DFT results

According to r²SCAN+SOC, KAgN2S6 [R3m] has a DOS within ~0.4 eV of E_F of 0.350 states/eV per atom.
At the r²SCAN level, ZrTaIrSi2 [F222, #22] shows a DOS within ~0.4 eV of E_F of 0.809 states/eV per atom and a maximum zone-centre phonon frequency ω_max of the modelled cell of 540.4 cm-1.
According to mBEEF, CrCo4 [I4/m, #87] (remark: doubtful) has a DOS within ~0.4 eV of E_F of 0.846 states/eV per atom, a spin polarization around the Fermi energy of -46.16 % and a largest on-site spin moment of 2.650 Bohr magnetons.
According to HSE06, Sc2Co2RuIr [C2/m, #12] has a DOS within ~0.4 eV of E_F of 0.404 states/eV per atom, a spin polarization around the Fermi energy of -11.08 %, a maximum zone-centre phonon frequency ω_max of the modelled cell of 336.0 cm-1 and a largest on-site spin moment of 2.203 Bohr magnetons.